compound & symmetry & functional & V/N [Å^3/atom] \\
\hline
AgCa$_{2}$Ge$_{2}$ & C2/m, #12 & r2SCAN meta-GGA & 22.9 \\
Al$_{2}$FeI$_{8}$ & C2/m, #12 & r2SCAN+U+rVV10 & 38.5 \\